| crystal | symmetry | method | calculated band-gap energy [eV] |
|---|---|---|---|
| Ta4W3Ru | Pmmm | r²SCAN | 0.00 |
| Au2Ba | P6/mmm | r²SCAN | 0.00 |
| Zn2CdMg2Te5 | I-4m2 | HSE | 2.26 |
| InAsSe | Pnma | HSE | 1.23 |